Relaxed structures from a DFT study of Ge on Si's site near the interface of SiO2 on the polar faces of 4H-SiC

They can include metastable forms and reference structures, such as a clean host or a free molecule. Learned potentials proposed many of the starting structures, and made any amorphous part.

A periodic cell (C91GeH8O63Si119, charge +1, net moment 1 μB), relaxed in r2SCAN:
282
Lattice="11.0972 0 0 -0.4268 11.089 0 -0.8096 0.6209 25.9901" pbc="T T T"
O 8.762 6.683 0.099
C 9.607 5.672 0.338
C 4.105 4.619 0.494
C 4.968 1.647 0.627
C 6.037 6.879 0.646
C 3.157 7.624 0.62
C 10.888 0.076 0.737
C 7.982 1.078 0.738
C 7.102 3.931 0.748
C 1.122 5.195 0.711
C 8.262 9.18 0.659
C 2.334 10.543 0.745
C 1.942 2.336 0.752
C 10.103 2.955 0.782
C 0.176 8.248 0.772
C 5.307 9.832 0.773
Si 3.663 2.887 1.227
Si 2.845 5.842 1.191
Si 6.623 2.207 1.339
Si 8.85 4.211 1.348
Si 5.765 5.135 1.276
Ge 7.688 7.502 1.338
Si 4.829 8.116 1.327
Si 1.898 8.813 1.335
Si 7.015 10.397 1.271
Si 1.487 0.634 1.371
Si 0.68 3.505 1.403
Si -0.047 6.515 1.373
Si 9.991 9.49 1.36
Si 4.045 11.056 1.351
Si 9.675 1.307 1.496
C 2.787 5.834 3.124
C 1.489 0.653 3.25
C 6.618 2.154 3.221
C 3.648 2.891 3.154
C 8.78 4.346 3.215
C 5.757 5.11 3.172
C -0.202 6.538 3.215
C 7.906 7.303 3.243
C 4.891 8.074 3.207
C 1.917 8.796 3.217
C 10.016 9.508 3.237
C 7.045 10.316 3.186
C 4.051 11.036 3.229
C 9.628 1.366 3.324
C 0.655 3.584 3.263
Si 5.333 3.384 3.838
Si 2.374 4.112 3.826
Si 7.466 5.568 3.833
Si 4.48 6.339 3.825
Si 1.527 7.062 3.836
Si 6.595 8.583 3.846
Si 6.183 0.433 3.861
Si 3.203 1.173 3.855
Si 0.235 1.873 3.925
Si 8.326 2.618 3.875
Si 10.48 4.819 3.877
Si 9.619 7.793 3.863
Si 3.62 9.309 3.863
Si 0.635 10.017 3.875
Si 8.742 10.737 3.899
C 6.186 0.413 5.747
C 5.333 3.376 5.733
C 2.365 4.117 5.728
C 10.466 4.84 5.75
C 7.466 5.583 5.722
C 4.476 6.337 5.721
C 1.508 7.062 5.726
C 9.61 7.792 5.743
C 6.609 8.558 5.73
C 3.201 1.166 5.753
C 0.22 1.886 5.791
C 8.319 2.625 5.752
C 3.623 9.298 5.751
C 0.637 10.021 5.764
C 8.742 10.743 5.772
Si 1.5 0.66 6.406
Si 9.598 1.386 6.386
Si 6.605 2.134 6.376
Si 3.634 2.885 6.388
Si 0.661 3.619 6.38
Si 8.75 4.352 6.367
Si 5.752 5.103 6.358
Si 2.782 5.835 6.379
Si -0.197 6.566 6.367
Si 7.888 7.315 6.353
Si 4.9 8.061 6.373
Si 1.923 8.79 6.386
Si 10.029 9.52 6.395
Si 7.032 10.274 6.398
Si 4.053 11.022 6.392
C 8.748 4.352 8.239
C 5.745 5.108 8.237
C -0.197 6.575 8.238
C 7.88 7.326 8.226
C 1.495 0.664 8.288
C 9.591 1.386 8.253
C 6.598 2.123 8.254
C 3.63 2.881 8.281
C 0.66 3.623 8.253
C 2.775 5.838 8.272
C 4.902 8.06 8.261
C 1.922 8.79 8.272
C 10.026 9.527 8.274
C 7.029 10.275 8.283
C 4.05 11.016 8.283
Si 7.009 3.854 8.839
Si 9.178 6.109 8.827
Si 7.889 0.914 8.919
Si 4.899 1.648 8.943
Si 1.926 2.396 8.927
Si 10.055 3.102 8.852
Si 4.05 4.604 8.919
Si 1.068 5.341 8.912
Si 6.181 6.827 8.89
Si 3.203 7.561 8.919
Si 0.212 8.295 8.903
Si 8.311 9.04 8.904
Si 5.323 9.78 8.926
Si 2.346 10.517 8.918
Si -0.65 11.26 8.91
C 10.062 3.092 10.711
C 6.997 3.846 10.688
C 9.173 6.116 10.674
C 7.889 0.919 10.826
C 1.919 2.406 10.83
C 4.05 4.606 10.824
C 1.063 5.34 10.819
C 6.178 6.827 10.785
C 3.204 7.564 10.822
C 0.204 8.291 10.79
C 8.306 9.042 10.797
C 5.32 9.781 10.827
C 2.338 10.52 10.803
C -0.657 11.27 10.798
C 4.892 1.647 10.868
Si 8.743 4.352 11.111
Si 1.483 0.671 11.416
Si 5.782 5.09 11.398
Si -0.247 6.558 11.405
Si 7.893 7.296 11.397
Si 1.907 8.796 11.426
Si 10.024 9.539 11.403
Si 7.03 10.277 11.449
Si 9.598 1.423 11.459
Si 6.617 2.161 11.459
Si 3.612 2.897 11.508
Si 0.614 3.618 11.463
Si 2.775 5.84 11.461
Si 4.912 8.057 11.472
Si 4.031 10.995 11.487
C 8.747 4.337 12.834
C 1.483 0.674 13.272
C 5.823 5.079 13.277
C -0.278 6.532 13.305
C 7.908 7.269 13.293
C 1.884 8.794 13.298
C 10.022 9.556 13.271
C 7.026 10.28 13.337
C 9.592 1.451 13.433
C 6.627 2.175 13.39
C 0.573 3.623 13.413
C 2.79 5.856 13.365
C 4.925 8.053 13.414
C 4.024 10.978 13.407
C 3.59 2.916 13.47
Si 7.644 5.436 13.811
Si 8.363 2.877 13.892
Si 10.203 4.791 13.862
Si 4.56 6.296 13.934
Si 1.428 7.07 13.905
Si 9.603 7.814 13.861
Si 0.623 10.042 13.895
Si 8.736 10.777 13.938
Si 6.171 0.429 13.976
Si 3.167 1.143 13.978
Si 0.232 1.871 14
Si 5.354 3.411 13.974
Si 6.668 8.526 13.976
Si 3.56 9.214 14.042
Si 2.253 4.192 14.051
C 8.728 4.405 15.159
H 1.265 7.145 15.351
O 9.544 7.951 15.491
O 0.669 10.208 15.542
O 6.036 0.45 15.591
O 2.954 1.019 15.61
O 5.513 3.623 15.606
O 4.789 6.16 15.564
O 6.994 8.569 15.609
O 8.741 10.526 15.571
O 0.43 1.658 15.662
O 1.992 4.478 15.666
O 3.32 8.943 15.658
Si 8.494 9.016 16.143
Si 1.524 0.54 16.237
H 8.708 4.448 16.245
Si 5.18 4.91 16.535
H 10.388 1.764 17.084
Si 2.393 5.13 17.105
O 2.441 6.746 17.102
Si 3.064 8.247 17.119
Si 6.196 0.775 17.153
O 7.422 1.817 17.306
O 3.872 4.56 17.42
O 6.268 5.284 17.665
O 8.762 8.975 17.711
O 4.86 1.485 17.762
O 4.524 8.195 17.795
O 1.192 11.494 17.843
O 9.994 1.544 17.94
O 6.059 10.432 17.872
O 2.063 9.097 18.071
O 1.482 4.588 18.33
Si 8.587 2.174 18.369
O 8.719 3.792 18.53
Si 5.567 9.084 18.634
O 8.948 6.495 18.702
Si 8.378 7.998 18.936
O 6.766 8.075 19.027
Si 1.455 10.313 18.952
Si 4.54 2.242 19.167
O 2.983 2.648 19.341
Si 5.874 5.056 19.262
O 5.487 3.5 19.44
Si 8.693 5.096 19.493
Si 1.849 3.739 19.674
H 4.819 5.95 19.729
O 0.065 9.985 19.708
O 8.134 1.461 19.753
O 4.854 9.565 19.991
O 7.219 5.258 20.145
O 0.502 3.014 20.216
O 2.493 10.67 20.166
O 4.952 1.175 20.303
O 9.008 8.594 20.287
O 9.783 4.892 20.668
Si 4.042 10.772 20.663
Si 10.048 9.692 20.84
O 2.338 4.739 20.894
Si 8.64 1.181 21.251
Si -0.551 3.61 21.306
O 9.229 11.008 21.302
O 9.474 2.493 21.727
O 0.836 6.686 21.881
O 7.323 0.944 22.182
Si 1.562 5.271 22.218
O -0.371 9.026 22.162
O 4.483 10.679 22.226
O 0.362 4.195 22.544
Si 0.053 7.67 22.892
Si 5.593 11.553 23.028
O 2.504 5.56 23.512
O 9.842 6.917 23.569
O 5.221 1.62 23.797
O 1.079 7.967 24.114
O 4.071 3.718 24.194
O 8.861 4.457 24.164
O 3.883 8.154 24.205
O 6.627 8.298 24.238
O 9.785 1.998 24.286
O 5.085 5.996 24.287
O 2.421 10.126 24.332
O 8.709 10.364 24.297
O 6.137 10.709 24.286
O 0.02 11.199 24.316
O 2.622 1.59 24.37
Si 3.67 5.196 24.579
Si 4.076 2.225 24.727
Si 9.691 5.774 24.7
Si 5.279 7.535 24.761
Si 2.423 8.571 24.758
Si 7.287 9.723 24.791
Si 1.515 11.317 24.891
Si 9.653 11.594 24.856
Si 8.836 3.07 25.044
O 7.464 2.137 25.328
O 0.121 5.519 25.29
H 6.298 4.518 25.643
H 1.033 2.986 25.65
H -0.628 8.858 25.666
H 4.469 10.466 25.67

A periodic cell (C91GeH8O63Si119, charge +2), relaxed in r2SCAN:
282
Lattice="11.0972 0 0 -0.4268 11.089 0 -0.8096 0.6209 25.9901" pbc="T T T"
O 8.705 6.654 0.076
C 9.613 5.686 0.353
C 4.106 4.618 0.491
C 4.968 1.647 0.623
C 6.028 6.883 0.643
C 3.154 7.624 0.618
C 10.889 0.076 0.734
C 7.987 1.077 0.729
C 1.943 2.336 0.748
C 7.104 3.928 0.745
C 1.127 5.195 0.71
C 8.264 9.179 0.653
C 2.334 10.542 0.742
C 10.104 2.952 0.781
C 0.177 8.248 0.771
C 5.305 9.833 0.77
Si 3.662 2.89 1.219
Si 2.844 5.843 1.183
Si 6.619 2.208 1.331
Si 8.855 4.218 1.334
Si 5.765 5.138 1.266
Ge 7.69 7.493 1.321
Si 4.825 8.116 1.32
Si 1.896 8.813 1.329
Si 7.012 10.394 1.264
Si 4.043 11.057 1.343
Si 1.488 0.634 1.364
Si 0.681 3.507 1.397
Si -0.062 6.51 1.359
Si 9.991 9.49 1.353
Si 9.678 1.305 1.491
C 2.788 5.832 3.123
C 1.49 0.652 3.247
C 6.62 2.152 3.215
C 3.648 2.89 3.151
C 8.781 4.345 3.21
C 5.758 5.109 3.169
C -0.196 6.537 3.213
C 7.908 7.304 3.235
C 4.891 8.074 3.205
C 1.918 8.795 3.215
C 10.017 9.507 3.235
C 7.046 10.315 3.182
C 4.051 11.036 3.226
C 9.63 1.365 3.323
C 0.656 3.582 3.262
Si 3.203 1.173 3.848
Si 5.333 3.385 3.829
Si 2.374 4.113 3.819
Si 7.469 5.569 3.824
Si 4.481 6.339 3.818
Si 1.526 7.062 3.83
Si 6.597 8.581 3.837
Si 6.183 0.433 3.854
Si 0.236 1.873 3.919
Si 8.328 2.62 3.866
Si 10.48 4.821 3.868
Si 9.621 7.791 3.854
Si 3.62 9.309 3.857
Si 0.635 10.017 3.869
Si 8.742 10.737 3.893
C 6.188 0.412 5.744
C 8.321 2.623 5.749
C 5.335 3.374 5.729
C 2.368 4.116 5.727
C 10.468 4.839 5.747
C 7.468 5.582 5.718
C 4.478 6.336 5.718
C 1.511 7.062 5.725
C 9.612 7.791 5.74
C 6.61 8.556 5.726
C 3.625 9.297 5.749
C 3.203 1.165 5.751
C 0.222 1.884 5.789
C 0.639 10.02 5.762
C 8.743 10.741 5.771
Si 7.891 7.313 6.346
Si 1.503 0.657 6.4
Si 9.6 1.385 6.379
Si 6.608 2.131 6.369
Si 3.636 2.882 6.382
Si 0.662 3.616 6.374
Si 8.753 4.349 6.359
Si 5.755 5.101 6.351
Si 2.785 5.833 6.373
Si -0.194 6.564 6.361
Si 4.903 8.059 6.367
Si 1.925 8.788 6.381
Si 10.032 9.518 6.389
Si 7.034 10.271 6.392
Si 4.055 11.019 6.387
C 8.749 4.352 8.236
C 5.746 5.107 8.234
C -0.195 6.575 8.236
C 7.88 7.326 8.223
C 1.496 0.664 8.287
C 9.592 1.385 8.252
C 6.599 2.122 8.252
C 3.632 2.881 8.28
C 0.662 3.623 8.253
C 2.776 5.838 8.27
C 4.903 8.06 8.259
C 1.923 8.79 8.271
C 10.027 9.527 8.273
C 7.029 10.274 8.281
C 4.051 11.016 8.282
Si 7.011 3.851 8.836
Si 9.182 6.107 8.824
Si 7.891 0.911 8.918
Si 4.901 1.645 8.942
Si 1.929 2.393 8.926
Si 10.057 3.099 8.851
Si 4.053 4.602 8.917
Si 1.072 5.34 8.911
Si 6.184 6.825 8.887
Si 3.207 7.56 8.917
Si 0.216 8.293 8.901
Si 8.314 9.038 8.902
Si 5.325 9.778 8.925
Si 2.349 10.515 8.917
Si -0.646 11.258 8.908
C 10.064 3.091 10.713
C 6.995 3.846 10.686
C 9.173 6.118 10.672
C 7.889 0.92 10.826
C 1.92 2.407 10.829
C 4.05 4.607 10.823
C 1.064 5.341 10.819
C 6.178 6.828 10.783
C 3.205 7.565 10.821
C 0.204 8.292 10.789
C 8.306 9.042 10.796
C 5.32 9.782 10.827
C 2.338 10.521 10.803
C -0.657 11.272 10.798
C 4.892 1.648 10.869
Si 8.737 4.359 11.111
Si 1.481 0.675 11.421
Si 5.779 5.094 11.401
Si -0.25 6.561 11.409
Si 7.889 7.3 11.4
Si 1.904 8.799 11.431
Si 10.021 9.542 11.408
Si 9.594 1.425 11.467
Si 6.614 2.164 11.464
Si 3.61 2.901 11.515
Si 0.613 3.623 11.47
Si 2.773 5.844 11.467
Si 4.91 8.061 11.477
Si 7.027 10.28 11.454
Si 4.029 10.998 11.493
C 8.753 4.33 12.834
C 1.486 0.674 13.273
C 5.828 5.076 13.276
C -0.277 6.531 13.307
C 7.911 7.266 13.292
C 1.885 8.793 13.3
C 10.024 9.555 13.272
C 7.027 10.278 13.339
C 9.594 1.449 13.435
C 6.629 2.175 13.392
C 0.575 3.623 13.413
C 2.793 5.856 13.367
C 4.928 8.052 13.415
C 4.025 10.976 13.409
C 3.592 2.917 13.473
Si 7.644 5.436 13.818
Si 8.361 2.879 13.902
Si 10.203 4.793 13.871
Si 4.561 6.297 13.944
Si 1.427 7.072 13.915
Si 9.602 7.816 13.869
Si 0.622 10.045 13.905
Si 8.735 10.777 13.949
Si 6.17 0.429 13.988
Si 3.167 1.144 13.988
Si 0.233 1.872 14.012
Si 5.355 3.413 13.984
Si 6.668 8.527 13.985
Si 2.251 4.196 14.064
Si 3.559 9.214 14.054
C 8.725 4.409 15.163
H 1.262 7.145 15.359
O 9.543 7.951 15.495
O 0.667 10.212 15.546
O 6.035 0.451 15.596
O 2.954 1.017 15.615
O 5.519 3.628 15.609
O 4.798 6.16 15.566
O 6.997 8.567 15.611
O 8.742 10.523 15.575
O 0.436 1.662 15.665
O 1.981 4.484 15.67
O 3.316 8.938 15.661
H 8.702 4.453 16.249
Si 8.494 9.015 16.156
Si 1.525 0.541 16.252
Si 5.182 4.912 16.547
H 10.401 1.796 17.108
Si 2.387 5.131 17.117
O 2.44 6.746 17.098
Si 3.063 8.247 17.132
Si 6.2 0.774 17.165
O 7.431 1.812 17.301
O 3.867 4.556 17.415
O 6.266 5.287 17.674
O 8.763 8.973 17.72
O 4.864 1.487 17.766
O 4.525 8.197 17.797
O 9.996 1.544 17.949
O 6.061 10.427 17.872
O 1.193 11.495 17.852
O 2.058 9.099 18.072
O 1.478 4.585 18.335
Si 8.588 2.175 18.375
O 8.718 3.795 18.524
Si 5.568 9.083 18.642
O 8.95 6.495 18.703
Si 8.378 7.994 18.947
O 6.766 8.071 19.027
Si 1.453 10.311 18.966
Si 4.54 2.241 19.174
O 2.984 2.65 19.34
Si 5.879 5.055 19.276
O 5.489 3.499 19.44
Si 8.699 5.095 19.495
Si 1.848 3.737 19.683
H 4.821 5.948 19.739
O 0.061 9.982 19.711
O 8.129 1.462 19.754
O 4.854 9.565 19.996
O 0.504 3.006 20.221
O 7.226 5.256 20.151
O 2.493 10.666 20.174
O 4.951 1.173 20.308
O 9.005 8.594 20.296
O 9.791 4.889 20.665
Si 4.042 10.77 20.673
Si 10.045 9.693 20.848
O 2.335 4.742 20.896
Si 8.638 1.182 21.253
Si -0.548 3.607 21.311
O 9.228 11.012 21.303
O 9.47 2.495 21.728
O 0.825 6.685 21.885
O 7.322 0.943 22.183
Si 1.556 5.274 22.221
O -0.374 9.029 22.168
O 4.484 10.677 22.234
O 0.362 4.192 22.548
Si 0.044 7.669 22.897
Si 5.594 11.556 23.031
O 2.501 5.569 23.512
O 9.832 6.922 23.577
O 5.223 1.628 23.793
O 1.071 7.966 24.119
O 4.061 3.719 24.189
O 8.857 4.46 24.167
O 3.876 8.144 24.201
O 6.613 8.312 24.221
O 9.782 1.996 24.283
O 5.088 5.993 24.288
O 2.424 10.123 24.331
O 8.71 10.361 24.292
O 6.14 10.725 24.298
O 0.02 11.197 24.313
O 2.621 1.588 24.367
Si 3.669 5.2 24.57
Si 4.073 2.227 24.718
Si 9.678 5.783 24.712
Si 5.279 7.535 24.753
Si 2.42 8.567 24.752
Si 7.285 9.724 24.782
Si 9.653 11.591 24.848
Si 1.516 11.314 24.884
Si 8.838 3.073 25.038
O 7.463 2.139 25.33
O 0.114 5.518 25.293
H 1.033 2.987 25.646
H 6.299 4.517 25.639
H -0.63 8.857 25.664
H 4.468 10.465 25.667

A periodic cell (C91GeH8O63Si119), relaxed in HSE06:
282
Lattice="11.0972 0 0 -0.4268 11.089 0 -0.8096 0.6209 25.9901" pbc="T T T"
C 4.058 4.622 0.51
C 3.16 7.624 0.633
C 7.965 1.054 0.745
C 4.939 1.631 0.658
C 0.986 5.291 0.73
C 6.095 6.845 0.69
C 8.289 9.088 0.69
C 10.861 0.113 0.776
C 1.891 2.376 0.774
C 10.023 3.039 0.801
C 7.034 3.893 0.788
C 9.236 6.02 0.789
C 0.181 8.286 0.815
C 5.309 9.815 0.792
C 2.321 10.558 0.772
Si 3.629 2.892 1.243
Si 2.759 5.847 1.178
Si 5.726 5.12 1.301
Si 4.862 8.087 1.341
Si 7.034 10.339 1.284
Si 1.464 0.66 1.393
Si 6.598 2.179 1.363
Si 0.613 3.574 1.397
Si 8.746 4.302 1.396
Si -0.205 6.575 1.443
Ge 7.86 7.31 1.354
Si 1.893 8.817 1.353
Si 9.989 9.507 1.386
Si 4.037 11.041 1.373
Si 9.639 1.359 1.51
C 2.753 5.84 3.131
C 6.596 2.15 3.246
C 3.623 2.896 3.17
C 5.729 5.11 3.202
C 4.878 8.071 3.225
C 1.906 8.803 3.24
C 7.035 10.311 3.202
C 1.471 0.665 3.271
C 9.605 1.385 3.343
C 0.622 3.606 3.273
C 8.738 4.356 3.269
C -0.221 6.569 3.296
C 7.875 7.319 3.306
C 10 9.519 3.268
C 4.037 11.034 3.25
Si 2.344 4.123 3.827
Si 4.45 6.34 3.83
Si 6.173 0.428 3.869
Si 3.187 1.177 3.864
Si 0.213 1.893 3.929
Si 8.301 2.631 3.897
Si 5.311 3.386 3.85
Si 10.447 4.841 3.898
Si 7.437 5.588 3.874
Si 1.499 7.069 3.857
Si 9.587 7.803 3.908
Si 6.588 8.574 3.856
Si 3.607 9.305 3.872
Si 0.62 10.024 3.887
Si 8.727 10.748 3.908
C 5.314 3.379 5.749
C 2.346 4.123 5.737
C 4.456 6.342 5.733
C 6.171 0.416 5.76
C 3.186 1.171 5.764
C 0.203 1.895 5.801
C 8.299 2.629 5.775
C 10.444 4.847 5.776
C 7.442 5.589 5.76
C 1.496 7.071 5.751
C 9.591 7.806 5.784
C 6.587 8.567 5.75
C 3.608 9.303 5.765
C 0.623 10.028 5.78
C 8.725 10.751 5.786
Si 1.484 0.666 6.407
Si 9.58 1.393 6.39
Si 6.587 2.136 6.381
Si 3.614 2.891 6.39
Si 0.643 3.627 6.384
Si 8.73 4.357 6.38
Si 5.729 5.108 6.367
Si 2.765 5.842 6.386
Si -0.212 6.576 6.377
Si 7.865 7.326 6.367
Si 4.884 8.066 6.378
Si 1.909 8.796 6.393
Si 10.013 9.53 6.407
Si 7.016 10.278 6.404
Si 4.038 11.025 6.394
C 5.726 5.111 8.248
C 7.863 7.332 8.241
C 1.481 0.669 8.295
C 9.579 1.39 8.26
C 6.582 2.126 8.262
C 3.615 2.885 8.287
C 0.648 3.627 8.26
C 8.734 4.356 8.255
C 2.761 5.841 8.282
C -0.209 6.58 8.251
C 4.887 8.063 8.27
C 1.909 8.796 8.282
C 10.013 9.536 8.288
C 7.016 10.281 8.292
C 4.036 11.021 8.289
Si 6.993 3.857 8.838
Si 9.165 6.115 8.827
Si 7.876 0.919 8.919
Si 4.884 1.651 8.942
Si 1.912 2.4 8.927
Si 10.043 3.105 8.852
Si 4.035 4.607 8.921
Si 1.055 5.345 8.914
Si 6.165 6.831 8.891
Si 3.19 7.565 8.919
Si 0.2 8.3 8.904
Si 8.298 9.046 8.906
Si 5.31 9.784 8.925
Si 2.333 10.522 8.918
Si -0.662 11.266 8.911
C 10.055 3.092 10.71
C 6.984 3.847 10.686
C 9.164 6.12 10.673
C 7.879 0.923 10.827
C 1.909 2.409 10.83
C 4.039 4.608 10.824
C 1.053 5.341 10.82
C 6.167 6.83 10.786
C 3.194 7.567 10.822
C 0.195 8.294 10.792
C 8.296 9.045 10.798
C 5.31 9.784 10.827
C 2.329 10.524 10.804
C -0.667 11.274 10.8
C 4.881 1.65 10.869
Si 8.734 4.353 11.091
Si 1.473 0.675 11.408
Si 5.772 5.092 11.389
Si -0.256 6.56 11.397
Si 7.883 7.298 11.388
Si 1.898 8.798 11.419
Si 10.015 9.542 11.395
Si 7.021 10.28 11.44
Si 9.588 1.425 11.455
Si 6.607 2.164 11.452
Si 3.602 2.901 11.501
Si 0.605 3.62 11.457
Si 2.765 5.842 11.454
Si 4.902 8.06 11.464
Si 4.023 10.998 11.481
C 8.74 4.336 12.814
C 1.476 0.677 13.263
C 5.819 5.08 13.267
C -0.284 6.53 13.296
C 7.902 7.267 13.281
C 1.878 8.795 13.291
C 10.017 9.556 13.262
C 7.02 10.279 13.326
C 9.583 1.451 13.428
C 6.621 2.177 13.381
C 0.564 3.625 13.408
C 2.785 5.858 13.357
C 4.92 8.054 13.404
C 4.02 10.979 13.402
C 3.583 2.921 13.461
Si 10.194 4.79 13.843
Si 7.639 5.434 13.79
Si 9.597 7.812 13.843
Si 8.357 2.88 13.872
Si 4.556 6.297 13.919
Si 1.421 7.07 13.893
Si 0.618 10.044 13.881
Si 8.73 10.773 13.927
Si 6.17 0.428 13.964
Si 3.161 1.146 13.96
Si 0.225 1.872 13.99
Si 5.349 3.414 13.959
Si 2.246 4.196 14.04
Si 6.665 8.525 13.958
Si 3.555 9.214 14.032
C 8.721 4.405 15.13
H 1.261 7.142 15.34
O 4.793 6.161 15.547
O 9.54 7.942 15.473
O 0.669 10.212 15.525
O 6.063 0.441 15.579
O 2.951 1.026 15.589
O 0.427 1.656 15.649
O 5.512 3.629 15.588
O 6.993 8.56 15.587
O 3.323 8.938 15.648
O 8.736 10.51 15.556
O 1.989 4.484 15.655
Si 8.488 9.001 16.121
Si 1.527 0.542 16.214
H 8.703 4.446 16.215
Si 5.182 4.914 16.515
Si 6.216 0.752 17.141
H 10.397 1.769 17.08
Si 2.396 5.136 17.09
O 2.439 6.75 17.084
Si 3.07 8.246 17.107
O 7.449 1.774 17.319
O 3.875 4.571 17.399
O 4.884 1.471 17.733
O 6.264 5.277 17.651
O 8.748 8.946 17.688
O 4.525 8.19 17.792
O 1.218 11.492 17.814
O 10.016 1.554 17.94
O 6.056 10.411 17.864
O 2.072 9.095 18.057
O 1.503 4.592 18.323
Si 8.605 2.16 18.377
O 8.707 3.782 18.502
Si 5.567 9.072 18.637
O 8.939 6.481 18.704
Si 8.381 7.988 18.93
Si 1.47 10.318 18.93
O 6.771 8.075 19.038
Si 4.545 2.22 19.132
Si 5.869 5.039 19.245
O 2.984 2.606 19.266
O 5.471 3.488 19.412
Si 8.687 5.074 19.479
Si 1.882 3.712 19.644
O 0.061 10.017 19.649
H 4.822 5.939 19.717
O 8.175 1.463 19.772
O 4.853 9.555 19.988
O 7.213 5.228 20.127
O 0.527 3.01 20.182
O 2.502 10.659 20.151
O 4.953 1.162 20.27
O 9.04 8.594 20.259
O 9.779 4.851 20.639
Si 4.05 10.768 20.661
Si 10.085 9.687 20.81
O 2.437 4.654 20.869
Si 8.673 1.166 21.272
Si -0.516 3.6 21.284
O 9.243 10.976 21.304
O 9.543 2.46 21.729
O 1.069 6.7 21.756
O -0.242 9.008 22.063
O 7.345 0.944 22.193
Si 1.659 5.244 22.169
O 4.509 10.691 22.212
O 0.413 4.221 22.478
Si 0.203 7.632 22.754
Si 5.62 11.535 23.051
O 9.99 6.774 23.209
O 2.532 5.488 23.509
O 5.226 1.572 23.839
O 1.144 7.925 24.043
O 8.852 4.447 24.12
O 4.122 3.697 24.239
O 9.763 2.025 24.333
O 5.07 5.994 24.307
O 3.923 8.184 24.262
O 6.672 8.249 24.324
O 8.715 10.381 24.336
O 6.163 10.652 24.274
O 2.63 1.584 24.385
O 2.384 10.12 24.352
O 0.006 11.245 24.351
Si 9.617 5.859 24.478
Si 3.679 5.17 24.611
Si 4.085 2.202 24.763
Si 5.3 7.515 24.822
Si 2.436 8.565 24.772
Si 7.315 9.69 24.835
Si 1.503 11.324 24.922
Si 9.638 11.624 24.902
Si 8.806 3.113 25.068
O -0.079 5.659 25.308
O 7.452 2.141 25.358
O 8.574 6.741 25.357
H 0.999 3.006 25.67
H 6.253 4.497 25.684
H -0.645 8.864 25.711
H 4.47 10.449 25.69
